Relaxed structures from a DFT study of CH2 on N's site in free-standing monolayer h-BN

They can include metastable forms and reference structures, such as a clean host or a free molecule. Learned potentials proposed many of the starting structures, and made any amorphous part.

A slab (B81CH2N80, charge -1), relaxed in HSE06:
164
Lattice="22.4557 0 0 -11.2278 19.4472 0 0 0 16" pbc="T T F"
N 2.494 10.082 6.742
B 1.247 10.802 6.735
B 3.742 10.803 6.739
N -1.247 12.243 6.73
N 1.247 12.243 6.717
N 3.743 12.244 6.73
B -2.496 12.964 6.743
B 0 12.963 6.719
B 2.496 12.964 6.721
N -2.495 14.404 6.74
N 0 14.404 6.716
N 2.495 14.404 6.723
B -1.248 15.125 6.729
B 1.249 15.125 6.722
N -1.248 16.565 6.736
N 1.248 16.565 6.732
B 0 17.285 6.738
N 7.483 1.438 6.82
N 9.98 1.439 6.779
N 12.476 1.439 6.786
N 14.972 1.439 6.84
B 8.729 2.157 6.799
B 11.228 2.158 6.786
B 13.727 2.157 6.816
N 8.732 3.6 6.803
N 11.228 3.6 6.798
N 13.723 3.6 6.826
B 7.481 4.318 6.82
B 9.979 4.319 6.801
B 12.477 4.319 6.814
N 4.989 5.761 6.841
N 7.484 5.761 6.807
N 9.98 5.761 6.805
N 12.475 5.761 6.821
N 14.971 5.761 6.846
B 3.74 6.479 6.842
B 6.234 6.48 6.808
B 8.731 6.481 6.803
B 11.228 6.482 6.816
B 13.724 6.482 6.833
N -3.743 7.923 6.831
N -1.247 7.92 6.834
N 1.247 7.92 6.817
N 3.742 7.922 6.789
N 6.237 7.923 6.783
N 8.732 7.923 6.802
N 11.228 7.923 6.824
N 13.723 7.923 6.833
N 16.218 7.923 6.832
B -4.989 8.643 6.819
B -2.494 8.64 6.81
B 0 8.639 6.801
B 2.493 8.639 6.78
B 4.989 8.642 6.772
B 7.484 8.644 6.79
B 9.98 8.645 6.819
B 12.475 8.645 6.836
B 14.971 8.644 6.831
N -4.99 10.084 6.799
N -2.494 10.082 6.772
N 0 10.081 6.754
N 4.99 10.084 6.753
N 7.485 10.085 6.79
N 9.98 10.085 6.835
N 14.971 10.084 6.831
B -6.238 10.806 6.815
B -3.742 10.803 6.777
B -1.247 10.802 6.75
B 6.238 10.806 6.771
B 8.733 10.809 6.823
N -6.237 12.245 6.816
N -3.742 12.244 6.764
N 6.238 12.245 6.777
N 8.733 12.246 6.85
B -4.991 12.966 6.791
B 4.992 12.967 6.756
B 7.487 12.97 6.827
N -4.99 14.405 6.796
N 4.991 14.405 6.769
B -3.745 15.126 6.771
B 3.746 15.126 6.752
B 6.242 15.13 6.829
N -3.743 16.565 6.78
N 3.744 16.565 6.77
B -4.997 17.286 6.835
B -2.498 17.285 6.761
B 2.499 17.285 6.757
B 4.997 17.287 6.829
N -2.497 18.725 6.773
N 0 18.725 6.752
N 2.497 18.726 6.776
B -3.751 19.444 6.813
B -1.25 19.445 6.766
B 1.25 19.445 6.77
B 3.751 19.444 6.822
N 4.99 1.439 6.95
B 6.23 2.155 6.873
B 16.225 2.156 6.899
N 6.237 3.6 6.858
N 16.218 3.6 6.894
B 4.985 4.317 6.894
B 14.974 4.318 6.854
B 17.47 4.317 6.932
N -2.497 5.765 6.937
N 2.496 5.764 6.908
N 17.465 5.762 6.885
B -3.741 6.48 6.882
B -1.246 6.476 6.916
B 1.246 6.476 6.901
B 16.22 6.48 6.853
N 12.475 10.085 6.851
B 11.228 10.81 6.862
B 13.722 10.809 6.852
N 11.228 12.246 6.903
N 13.723 12.246 6.875
B -7.486 12.97 6.858
B 9.981 12.975 6.911
B 12.474 12.975 6.923
N -7.484 14.405 6.883
N 7.485 14.406 6.86
B -6.241 15.129 6.851
N -6.238 16.565 6.877
N 6.239 16.566 6.865
N -4.994 18.725 6.852
N 4.994 18.726 6.857
B -6.253 19.442 6.944
N 17.465 1.44 6.971
N 3.745 3.602 6.993
N 18.71 3.603 7.024
B -2.495 4.321 7.047
B 2.494 4.32 7.023
N 0 5.758 6.977
N 9.98 14.406 6.983
N 12.476 14.406 6.993
B -8.735 15.134 6.969
B 8.735 15.135 6.955
N -8.729 16.562 7.036
N 8.73 16.562 7.027
B -7.493 17.29 6.984
B 7.494 17.291 6.978
N -7.488 18.726 7.034
N 7.489 18.727 7.037
B 6.253 19.443 6.954
B 3.736 2.153 7.063
B 18.719 2.154 7.085
B 0 4.313 7.136
B 11.228 15.143 7.073
N -1.261 3.612 7.199
N 1.261 3.612 7.187
N 11.228 16.56 7.235
B -9.972 17.303 7.245
B 9.973 17.303 7.242
N 2.511 1.448 7.266
N 19.945 1.448 7.278
B -8.758 19.429 7.26
B 8.758 19.429 7.265
N -9.951 18.7 7.446
N 9.953 18.701 7.445
B 1.277 2.174 7.451
B 21.18 2.174 7.46
C 0.002 1.49 7.986
B 11.229 19.326 8.096
H 0.007 1.9 9.017
H 11.228 18.97 9.284

A slab (B81CH2N80, charge -2, net moment 1 μB), relaxed in r2SCAN+rVV10:
164
Lattice="22.4948 0 0 -11.2474 19.4811 0 0 0 16" pbc="T T F"
H 0.801 1.904 6.407
B 1.153 2.108 7.583
N 2.514 1.417 7.829
B 3.723 2.143 7.825
N 1.235 3.633 7.828
N 3.741 3.602 7.774
N 6.244 3.603 7.84
B 2.469 4.317 7.825
B 4.977 4.316 7.814
N 4.993 5.77 7.84
B 10 -0.001 7.917
B 12.5 0 7.929
N 5.004 1.435 7.894
N 7.501 1.439 7.897
N 9.999 1.441 7.904
N 12.498 1.443 7.923
B 6.239 2.158 7.876
B 8.744 2.161 7.891
B 11.246 2.163 7.908
B 13.747 2.164 7.936
N 8.745 3.605 7.875
N 11.245 3.606 7.899
N 13.745 3.608 7.929
B 7.487 4.322 7.855
B 9.992 4.326 7.883
B 12.494 4.327 7.91
B 14.996 4.329 7.946
N 2.495 5.78 7.894
N 7.494 5.769 7.853
N 9.994 5.77 7.879
N 12.494 5.771 7.905
N 14.994 5.773 7.937
B 1.248 6.495 7.944
B 3.739 6.489 7.876
B 6.237 6.486 7.855
B 8.74 6.489 7.869
B 11.243 6.491 7.893
B 13.745 6.492 7.919
B 16.246 6.495 7.95
N 1.249 7.947 7.943
N 3.747 7.94 7.898
N 6.245 7.935 7.875
N 8.744 7.934 7.879
N 11.245 7.935 7.896
N 13.745 7.936 7.917
N 16.244 7.939 7.939
B -4.999 8.66 7.947
B 2.498 8.66 7.921
B 4.994 8.656 7.891
B 7.493 8.654 7.884
B 9.993 8.655 7.893
B 12.495 8.656 7.909
B 14.996 8.658 7.927
N -4.999 10.104 7.942
N 0.001 10.109 7.949
N 2.5 10.107 7.926
N 4.998 10.103 7.905
N 7.496 10.1 7.9
N 9.996 10.099 7.906
N 12.496 10.099 7.917
N 14.996 10.101 7.929
B -6.248 10.823 7.937
B -3.747 10.825 7.946
B -1.248 10.826 7.949
B 1.251 10.826 7.937
B 3.749 10.825 7.918
B 6.247 10.822 7.909
B 8.746 10.821 7.911
B 11.246 10.821 7.92
B 13.746 10.822 7.928
N -6.246 12.264 7.942
N -3.746 12.267 7.944
N -1.247 12.27 7.943
N 1.253 12.271 7.935
N 3.751 12.269 7.926
N 6.249 12.266 7.924
N 8.747 12.263 7.93
N 11.247 12.262 7.939
N 13.748 12.262 7.94
B -7.496 12.986 7.948
B -4.996 12.987 7.946
B -2.496 12.989 7.944
B 0.003 12.99 7.939
B 2.502 12.99 7.932
B 5.001 12.99 7.93
B 7.499 12.988 7.937
B 9.998 12.986 7.948
N -2.494 14.431 7.943
N 0.005 14.433 7.937
N 2.503 14.433 7.936
N 5.002 14.433 7.943
B -3.745 15.152 7.948
B -1.246 15.153 7.939
B 1.254 15.154 7.936
B 3.753 15.155 7.944
N -3.742 16.592 7.948
N -1.244 16.595 7.935
N 1.254 16.596 7.936
B -2.495 17.316 7.936
B 0.004 17.317 7.932
B 2.504 17.318 7.943
N -4.99 18.753 7.942
N -2.494 18.757 7.925
N 0.004 18.759 7.925
N 2.503 18.76 7.943
B -6.248 19.478 7.943
B -3.748 19.478 7.921
B 2.506 0.012 7.999
B 15.002 0.001 7.961
B 17.505 0.004 8.03
N 14.996 1.444 7.958
N 17.492 1.446 8.026
B 16.248 2.166 7.985
N 16.242 3.61 7.977
B 0.014 4.328 7.999
B 17.497 4.332 8.004
N -2.506 5.787 8.005
N -0.004 5.788 8
N 17.492 5.777 7.976
B -3.749 6.499 7.98
B -1.247 6.499 8.001
N -3.752 7.944 7.962
N -1.251 7.948 7.977
B -2.498 8.662 7.964
B 0.001 8.662 7.958
N -2.499 10.107 7.952
B 12.498 12.986 7.951
N -7.493 14.424 7.963
N -4.993 14.428 7.952
N 7.499 14.429 7.959
N 9.998 14.426 7.979
N 12.5 14.424 7.978
B -8.743 15.149 7.981
B -6.244 15.151 7.964
B 6.253 15.155 7.962
B 8.75 15.152 7.987
B 11.25 15.151 8.005
N -8.738 16.582 8.006
N -6.24 16.588 7.977
N 3.753 16.597 7.952
N 6.253 16.597 7.987
N 8.749 16.59 8.028
B -7.492 17.316 8.001
B -4.994 17.315 7.958
B 5.005 17.32 7.976
B 7.506 17.322 8.031
N -7.486 18.748 8
N 5.003 18.761 7.986
B 18.747 2.17 8.083
N -1.265 3.631 8.136
N 18.738 3.616 8.061
B -2.498 4.339 8.064
N 11.251 16.584 8.063
B -9.988 17.312 8.065
B 10.003 17.314 8.085
N -9.985 18.734 8.137
N 7.506 18.764 8.075
B 20.012 0.009 8.166
N 19.985 1.456 8.188
N 10.004 18.744 8.189
B -1.26 2.196 8.335
B -11.225 19.456 8.336
C 0.053 1.474 8.616
H 0.489 1.726 9.593

A slab (B81CH2N80, net moment 1 μB), relaxed in r2SCAN+rVV10:
164
Lattice="22.4948 0 0 -11.2474 19.4811 0 0 0 16" pbc="T T F"
C -0.002 1.441 6.259
N 2.532 1.447 6.282
N 5.015 1.441 6.315
N 7.505 1.44 6.34
N 12.493 1.44 6.346
N 14.986 1.44 6.328
N 17.475 1.441 6.303
N 19.959 1.447 6.279
B 1.303 2.194 6.272
B 3.774 2.168 6.3
B 6.26 2.164 6.329
B 8.751 2.163 6.347
B 11.245 2.162 6.35
B 13.739 2.163 6.338
B 16.231 2.164 6.317
B 18.717 2.168 6.293
B 21.187 2.194 6.272
N -1.275 3.632 6.282
N 1.271 3.632 6.283
N 3.761 3.613 6.305
N 6.255 3.608 6.331
N 8.75 3.606 6.348
N 13.741 3.606 6.34
N 16.235 3.608 6.32
N 18.729 3.613 6.298
B -0.002 4.332 6.287
B 2.516 4.347 6.299
B 5.008 4.333 6.322
B 7.503 4.329 6.342
B 12.493 4.328 6.349
B 14.988 4.329 6.333
B 17.482 4.333 6.313
B 19.975 4.347 6.295
N -2.511 5.785 6.308
N -0.002 5.774 6.302
N 2.507 5.785 6.311
N 5.004 5.776 6.329
N 7.5 5.772 6.347
N 14.99 5.772 6.34
N 17.487 5.776 6.322
B -1.255 6.497 6.311
B 1.251 6.497 6.312
B 3.756 6.501 6.325
B 6.252 6.495 6.341
B 16.239 6.495 6.336
B 18.735 6.502 6.321
N -3.755 7.942 6.334
N -1.253 7.939 6.326
N 1.248 7.939 6.326
N 3.751 7.942 6.335
N 6.249 7.937 6.348
N 16.241 7.937 6.345
B -2.503 8.66 6.336
B -0.002 8.659 6.332
B 2.499 8.66 6.336
B 5 8.66 6.345
B 17.49 8.66 6.344
N -2.502 10.101 6.348
N -0.002 10.101 6.344
N 2.498 10.101 6.345
B 1.248 10.822 6.349
B 3.747 10.822 6.35
B 7.494 12.98 6.346
B 9.995 12.978 6.345
B 12.496 12.978 6.347
N -7.496 14.421 6.345
N 4.995 14.426 6.345
N 7.492 14.421 6.336
N 9.994 14.419 6.33
N 12.497 14.419 6.333
B -6.248 15.146 6.346
B 3.746 15.148 6.347
B 6.244 15.146 6.335
B 8.741 15.137 6.325
B 11.245 15.136 6.321
B 13.749 15.137 6.331
N -8.741 16.576 6.313
N -6.247 16.589 6.336
N 3.745 16.591 6.341
N 6.243 16.589 6.324
N 8.737 16.576 6.308
N 11.245 16.576 6.299
B -7.497 17.308 6.318
B -4.998 17.312 6.341
B 2.496 17.313 6.346
B 4.994 17.312 6.328
B 7.493 17.308 6.309
B 9.987 17.288 6.293
B 12.504 17.288 6.294
N -9.988 18.723 6.274
N 9.984 18.724 6.274
N -7.496 18.755 6.306
N -4.997 18.755 6.335
N 2.495 18.756 6.342
N 4.992 18.755 6.321
N 7.492 18.755 6.297
B 11.245 19.414 6.263
B -8.745 19.476 6.286
B -6.244 19.478 6.318
B -3.747 19.478 6.342
B 1.246 19.478 6.347
B 3.743 19.478 6.33
B 6.24 19.478 6.306
B 8.741 19.476 6.282
N 9.998 1.44 6.351
N 11.245 3.605 6.351
B 9.998 4.328 6.352
N 9.997 5.77 6.355
N 12.494 5.77 6.353
B 8.749 6.493 6.354
B 11.245 6.492 6.357
B 13.742 6.493 6.35
N 8.747 7.935 6.357
N 11.245 7.934 6.36
N 13.743 7.935 6.356
B 7.498 8.657 6.354
B 9.996 8.655 6.36
B 12.494 8.655 6.36
B 14.992 8.657 6.354
N -5.002 10.101 6.353
N 4.998 10.101 6.35
N 7.496 10.099 6.356
N 9.996 10.097 6.36
N 12.495 10.097 6.361
N 14.994 10.099 6.359
B -3.752 10.822 6.354
B -1.252 10.822 6.35
B 6.247 10.82 6.353
B 8.746 10.818 6.356
B 11.245 10.817 6.358
B 13.745 10.818 6.359
B 16.244 10.82 6.358
N -6.249 12.261 6.359
N -3.75 12.264 6.36
N -1.251 12.264 6.358
N 1.247 12.264 6.355
N 3.746 12.264 6.353
N 6.245 12.261 6.351
N 8.745 12.259 6.35
N 11.245 12.259 6.351
N 13.746 12.259 6.355
B -5 12.984 6.359
B -2.501 12.985 6.361
B -0.002 12.985 6.359
B 2.497 12.985 6.355
B 4.996 12.984 6.35
B 14.996 12.98 6.354
N -4.999 14.426 6.356
N -2.5 14.428 6.362
N -0.002 14.428 6.361
N 2.496 14.428 6.354
B -3.75 15.148 6.358
B -1.251 15.149 6.361
B 1.247 15.149 6.357
N -3.749 16.591 6.353
N -1.251 16.592 6.36
N 1.247 16.592 6.355
B -2.5 17.313 6.355
B -0.002 17.313 6.356
N -2.499 18.756 6.352
N -0.002 18.756 6.354
B -1.25 19.478 6.353
H 11.561 18.37 9.045
H 11.499 18.118 9.741

A slab (B81CH2N80, net moment 1 μB), relaxed in HSE06:
164
Lattice="22.4557 0 0 -11.2278 19.4472 0 0 0 16" pbc="T T F"
C -0.003 1.437 6.128
N 2.527 1.443 6.119
N 5.006 1.437 6.106
N 7.491 1.436 6.097
N 9.98 1.436 6.094
N 12.47 1.436 6.095
N 14.959 1.436 6.101
N 17.444 1.437 6.11
N 19.923 1.443 6.121
B 1.304 2.191 6.124
B 3.767 2.163 6.113
B 6.248 2.159 6.102
B 8.736 2.158 6.095
B 11.225 2.157 6.094
B 13.714 2.158 6.098
B 16.202 2.159 6.106
B 18.683 2.163 6.116
B 21.146 2.191 6.126
N -1.274 3.624 6.123
N 1.268 3.624 6.122
N 3.754 3.606 6.111
N 6.244 3.6 6.101
N 8.734 3.598 6.095
N 11.225 3.598 6.093
N 13.716 3.598 6.097
N 16.206 3.6 6.105
N 18.696 3.606 6.115
B -0.003 4.323 6.12
B 2.511 4.338 6.115
B 4.999 4.324 6.105
B 7.489 4.32 6.097
B 9.98 4.319 6.093
B 12.47 4.319 6.094
B 14.961 4.32 6.1
B 17.451 4.324 6.108
B 19.939 4.338 6.117
N -2.508 5.774 6.112
N -0.003 5.763 6.114
N 2.502 5.774 6.11
N 4.994 5.765 6.102
N 7.487 5.761 6.095
N 9.979 5.759 6.092
N 12.471 5.759 6.093
N 14.963 5.761 6.098
N 17.456 5.765 6.105
B -1.253 6.484 6.11
B 1.248 6.484 6.11
B 3.748 6.489 6.104
B 6.24 6.483 6.097
B 8.733 6.48 6.092
B 11.225 6.479 6.091
B 13.717 6.48 6.094
B 16.209 6.483 6.1
B 18.702 6.489 6.106
N -3.749 7.927 6.101
N -1.251 7.924 6.104
N 1.246 7.924 6.104
N 3.744 7.927 6.1
N 6.238 7.922 6.094
N 8.731 7.92 6.091
N 11.225 7.919 6.09
N 13.719 7.92 6.092
N 16.212 7.922 6.096
B -2.5 8.643 6.1
B -0.003 8.643 6.102
B 2.494 8.643 6.1
B 4.991 8.644 6.096
B 7.485 8.64 6.092
B 9.978 8.639 6.09
B 12.472 8.639 6.09
B 14.965 8.64 6.093
B 17.459 8.644 6.097
N -4.994 10.082 6.093
N -2.498 10.082 6.096
N -0.003 10.082 6.097
N 2.492 10.082 6.096
N 4.988 10.082 6.093
N 7.483 10.08 6.091
N 9.978 10.078 6.089
N 12.472 10.078 6.089
N 14.967 10.08 6.091
B -3.746 10.801 6.093
B -1.25 10.802 6.095
B 1.245 10.802 6.095
B 3.74 10.801 6.094
B 6.235 10.8 6.092
B 8.73 10.798 6.09
B 11.225 10.797 6.09
B 13.72 10.798 6.09
B 16.215 10.8 6.091
N -6.239 12.239 6.09
N -3.745 12.241 6.091
N -1.25 12.242 6.092
N 1.244 12.242 6.092
N 3.739 12.241 6.092
N 6.233 12.239 6.092
N 8.729 12.236 6.092
N 11.225 12.236 6.091
N 13.721 12.236 6.09
B -4.992 12.96 6.091
B -2.497 12.961 6.091
B -0.003 12.961 6.091
B 2.492 12.961 6.092
B 4.986 12.96 6.093
B 7.48 12.955 6.093
B 9.977 12.954 6.093
B 12.473 12.954 6.092
B 14.97 12.955 6.091
N -7.483 14.394 6.094
N -4.991 14.4 6.091
N -2.497 14.401 6.09
N -0.003 14.401 6.091
N 2.491 14.401 6.092
N 4.985 14.4 6.094
N 7.478 14.394 6.096
N 9.975 14.392 6.098
N 12.475 14.392 6.097
B -6.238 15.118 6.094
B -3.744 15.12 6.091
B -1.25 15.121 6.09
B 1.244 15.121 6.091
B 3.738 15.121 6.094
B 6.232 15.118 6.097
B 8.725 15.109 6.1
B 11.225 15.108 6.101
B 13.725 15.109 6.098
N -8.727 16.545 6.104
N 8.721 16.546 6.106
N 11.225 16.545 6.108
N -6.237 16.559 6.097
N -3.743 16.561 6.093
N -1.25 16.561 6.091
N 1.244 16.561 6.092
N 3.738 16.561 6.096
N 6.231 16.559 6.101
B -7.484 17.277 6.103
B -4.99 17.28 6.096
B -2.496 17.281 6.092
B -0.003 17.282 6.092
B 2.491 17.281 6.095
B 4.984 17.281 6.1
B 7.479 17.277 6.106
B 9.969 17.256 6.111
B 12.481 17.255 6.111
N -9.971 18.689 6.12
N -7.484 18.72 6.108
N -4.988 18.721 6.099
N -2.495 18.722 6.093
N -0.003 18.722 6.093
N 2.49 18.722 6.096
N 4.983 18.721 6.103
N 7.478 18.72 6.111
N 9.966 18.689 6.118
B -8.731 19.441 6.116
B -6.234 19.443 6.105
B -3.741 19.443 6.096
B -1.249 19.443 6.093
B 1.243 19.443 6.095
B 3.735 19.443 6.1
B 6.228 19.443 6.108
B 8.725 19.44 6.117
B 11.225 19.375 6.122
H -10.547 18.551 9.259
H 11.602 18.359 9.911

A slab (B81CH2N80, charge +1), relaxed in HSE06:
164
Lattice="22.4557 0 0 -11.2278 19.4472 0 0 0 16" pbc="T T F"
H 0.41 1.681 7.029
B 7.497 0 7.89
B 9.985 0.001 7.9
B 12.473 0.001 7.933
N 2.555 1.444 7.944
N 5.022 1.443 7.899
N 7.501 1.442 7.881
N 9.986 1.441 7.895
N 12.473 1.441 7.931
B 3.811 2.178 7.912
B 6.27 2.169 7.882
B 8.748 2.165 7.883
B 11.231 2.164 7.909
B 13.714 2.164 7.947
N 3.768 3.616 7.897
N 6.255 3.608 7.873
N 8.742 3.605 7.876
N 11.231 3.603 7.903
N 13.719 3.604 7.94
N 1.281 3.651 7.945
B 5.022 4.34 7.879
B 7.504 4.33 7.871
B 9.989 4.327 7.887
B 12.474 4.326 7.918
B 14.96 4.328 7.95
B 2.544 4.372 7.912
N 0.001 5.77 7.935
N 2.513 5.788 7.898
N 5.005 5.774 7.873
N 7.495 5.768 7.869
N 9.986 5.765 7.885
N 12.476 5.765 7.912
N 14.966 5.766 7.937
B -1.256 6.498 7.936
B 1.255 6.5 7.91
B 3.766 6.507 7.882
B 6.255 6.494 7.871
B 8.743 6.488 7.878
B 11.231 6.486 7.898
B 13.72 6.487 7.921
B 16.208 6.491 7.938
B 18.698 6.499 7.944
N -3.747 7.931 7.925
N -1.248 7.928 7.917
N 1.25 7.929 7.899
N 3.752 7.936 7.881
N 6.245 7.929 7.877
N 8.738 7.926 7.886
N 11.23 7.924 7.901
N 13.723 7.925 7.915
N 16.215 7.927 7.923
B 7.494 8.648 7.888
B 9.985 8.644 7.899
B 12.476 8.644 7.91
B 14.968 8.646 7.917
B -4.996 8.65 7.918
B -2.5 8.651 7.914
B 0 8.652 7.903
B 2.502 8.653 7.89
B 5.001 8.654 7.883
N -4.991 10.087 7.906
N -2.495 10.087 7.901
N 0.001 10.086 7.896
N 2.497 10.087 7.893
N 4.994 10.088 7.896
N 7.488 10.085 7.904
N 9.983 10.083 7.913
N 12.477 10.082 7.916
N 14.971 10.084 7.912
B -6.238 10.804 7.908
B -3.744 10.807 7.9
B -1.248 10.808 7.896
B 1.249 10.808 7.896
B 3.746 10.808 7.901
B 6.242 10.805 7.91
B 8.736 10.801 7.919
B 11.23 10.799 7.922
B 13.724 10.8 7.917
N -6.235 12.243 7.907
N -3.741 12.245 7.894
N -1.247 12.245 7.892
N 1.248 12.245 7.901
N 3.743 12.245 7.916
N 6.237 12.242 7.931
N 8.733 12.239 7.941
N 11.229 12.239 7.938
N 13.726 12.24 7.925
B -7.482 12.956 7.92
B -4.988 12.962 7.901
B -2.494 12.965 7.893
B 0 12.966 7.898
B 2.495 12.965 7.915
B 4.99 12.963 7.934
B 7.484 12.955 7.948
B 12.478 12.952 7.94
N -7.48 14.397 7.927
N -4.987 14.404 7.902
N -2.494 14.405 7.893
N 0 14.405 7.904
N 2.494 14.405 7.928
B -6.233 15.117 7.916
B -3.739 15.123 7.897
B -1.246 15.125 7.899
B 1.247 15.125 7.92
B 3.74 15.123 7.949
B 13.73 15.104 7.946
N -6.233 16.563 7.918
N -3.74 16.565 7.897
N -1.246 16.566 7.901
N 1.247 16.565 7.928
B -7.476 17.271 7.937
B -4.982 17.282 7.905
B -2.491 17.285 7.896
B 0.001 17.286 7.915
B 2.492 17.285 7.949
N -7.478 18.723 7.935
N -4.983 18.726 7.9
N -2.491 18.727 7.893
N 0.001 18.726 7.916
B -6.218 19.444 7.911
B 14.961 0 7.973
C -0.043 1.415 8.016
N 14.959 1.441 7.971
N 17.44 1.441 8.003
N 19.911 1.444 8.024
B 16.194 2.166 7.982
B 18.662 2.172 8.007
B 21.088 2.214 8.016
B 1.436 2.269 7.961
N -1.272 3.629 7.988
N 16.207 3.606 7.971
N 18.695 3.611 7.991
B -0.011 4.348 7.958
B 17.444 4.334 7.972
B 19.926 4.354 7.978
N -2.506 5.779 7.954
N 17.457 5.77 7.953
B 9.981 12.952 7.951
N 4.988 14.403 7.954
N 7.48 14.395 7.971
N 9.979 14.393 7.972
N 12.478 14.394 7.954
B 6.233 15.117 7.973
B 8.726 15.102 7.982
B 11.228 15.1 7.973
N -8.723 16.548 7.955
N 8.721 16.543 8.002
N 11.228 16.546 7.99
N 3.74 16.564 7.963
N 6.233 16.561 7.99
B 9.965 17.236 8.006
B 12.486 17.24 7.978
B 4.983 17.282 7.982
B 7.475 17.272 8.004
N -9.968 18.692 7.986
N 2.492 18.726 7.954
N 4.983 18.725 7.991
N 7.476 18.721 8.016
N 9.959 18.682 8.023
B 11.214 19.317 8.014
B -8.715 19.424 7.957
B 6.22 19.445 8.005
B 8.709 19.433 8.024
H 0.456 1.706 8.971

A slab (B81CH2N80, net moment 1 μB), relaxed in HSE06:
164
Lattice="22.4557 0 0 -11.2278 19.4472 0 0 0 16" pbc="T T F"
H 0.67 1.827 6.498
B 1.248 2.161 7.573
N 2.512 1.433 7.726
B 3.751 2.156 7.747
N 1.249 3.62 7.726
N 3.742 3.601 7.732
B 2.495 4.331 7.746
B 4.991 4.322 7.745
B 7.488 -0.001 7.769
B 9.983 0 7.778
B 12.478 0 7.807
N 4.998 1.438 7.774
N 7.489 1.439 7.766
N 9.982 1.44 7.774
N 12.476 1.441 7.801
B 6.242 2.159 7.764
B 8.735 2.16 7.766
B 11.229 2.161 7.783
B 13.722 2.162 7.818
N 6.238 3.601 7.752
N 8.733 3.601 7.76
N 11.228 3.601 7.775
N 13.721 3.602 7.803
B -0.003 4.328 7.839
B 7.486 4.321 7.754
B 9.98 4.321 7.764
B 12.474 4.322 7.782
B 14.968 4.323 7.814
N -2.501 5.773 7.827
N -0.003 5.769 7.809
N 2.497 5.77 7.773
N 4.99 5.763 7.752
N 7.485 5.762 7.752
N 9.98 5.762 7.758
N 12.474 5.762 7.771
N 14.968 5.764 7.791
N 17.462 5.767 7.816
B -3.748 6.49 7.805
B -1.25 6.489 7.811
B 1.247 6.487 7.78
B 3.744 6.487 7.764
B 6.238 6.483 7.754
B 8.732 6.482 7.755
B 11.227 6.482 7.762
B 13.721 6.483 7.774
B 16.215 6.485 7.791
N -3.745 7.928 7.778
N -1.249 7.928 7.785
N 1.247 7.927 7.772
N 3.744 7.927 7.766
N 6.238 7.923 7.76
N 8.732 7.922 7.758
N 11.227 7.922 7.759
N 13.722 7.923 7.763
N 16.216 7.925 7.77
B -4.992 8.646 7.767
B -2.496 8.647 7.775
B 0 8.647 7.775
B 2.496 8.646 7.769
B 4.991 8.645 7.766
B 7.485 8.643 7.763
B 9.98 8.642 7.762
B 12.474 8.643 7.76
B 14.969 8.644 7.762
N -4.99 10.086 7.757
N -2.495 10.087 7.763
N 0.001 10.087 7.768
N 2.496 10.087 7.771
N 4.991 10.085 7.774
N 7.485 10.083 7.774
N 9.98 10.082 7.771
N 12.475 10.082 7.762
N 14.97 10.084 7.756
B -6.238 10.804 7.756
B -3.742 10.806 7.758
B -1.247 10.806 7.765
B 1.249 10.807 7.771
B 3.744 10.806 7.778
B 6.238 10.804 7.782
B 8.733 10.803 7.782
B 11.228 10.802 7.774
B 13.723 10.802 7.761
N -6.236 12.243 7.757
N -3.741 12.245 7.756
N -1.246 12.246 7.764
N 1.249 12.247 7.776
N 3.744 12.246 7.79
N 6.238 12.245 7.801
N 8.733 12.243 7.803
N 11.228 12.242 7.791
N 13.724 12.242 7.77
B -7.484 12.961 7.767
B -4.989 12.964 7.758
B -2.493 12.966 7.761
B 0.002 12.967 7.773
B 2.497 12.967 7.79
B 4.992 12.966 7.807
B 7.486 12.963 7.818
B 9.981 12.961 7.814
B 12.476 12.961 7.791
N -7.482 14.4 7.778
N -4.987 14.404 7.763
N -2.492 14.406 7.764
N 0.003 14.407 7.779
N 2.498 14.407 7.803
N 4.992 14.407 7.83
N 12.477 14.4 7.816
B -8.729 15.117 7.805
B -6.235 15.122 7.775
B -3.74 15.125 7.765
B -1.245 15.126 7.773
B 1.25 15.127 7.795
B 3.745 15.127 7.827
N -8.727 16.556 7.827
N -6.234 16.562 7.786
N -3.739 16.565 7.769
N -1.245 16.566 7.776
N 1.25 16.567 7.803
N 3.746 16.568 7.845
B -7.481 17.28 7.811
B -4.987 17.284 7.775
B -2.492 17.286 7.772
B 0.003 17.287 7.79
B 2.498 17.287 7.827
N -7.481 18.721 7.809
N -4.987 18.724 7.772
N -2.492 18.726 7.772
N 0.003 18.727 7.791
N 2.498 18.728 7.831
B -8.729 19.441 7.839
B -6.234 19.444 7.78
B 14.973 0.001 7.859
B 17.468 0.003 7.945
N 14.969 1.442 7.851
N 17.46 1.443 7.931
B 16.214 2.163 7.876
N 16.214 3.604 7.851
N 18.706 3.609 7.922
B 17.46 4.327 7.861
B 19.95 4.337 7.903
N 7.485 14.403 7.85
N 9.981 14.401 7.851
B 6.24 15.127 7.859
B 8.733 15.121 7.876
B 11.23 15.118 7.861
N 6.241 16.568 7.896
N 8.732 16.559 7.931
N 11.231 16.556 7.922
B 4.993 17.288 7.881
B 7.489 17.287 7.945
B 12.483 17.269 7.904
N 4.993 18.729 7.896
B 18.701 2.168 7.977
N -1.261 3.622 7.979
B 9.981 17.273 7.977
N -9.969 18.705 7.979
N 7.491 18.73 7.998
B 19.967 0.003 8.085
N 19.945 1.453 8.098
N 9.984 18.707 8.098
B 21.17 2.202 8.205
B 11.244 19.393 8.205
C 0.02 1.452 8.525
H 0.45 1.7 9.502
